Simulation summary

Pd6Cu5Al (Cmmm); r2SCAN meta-GGA; g(E_F) 0.23 per eV per atom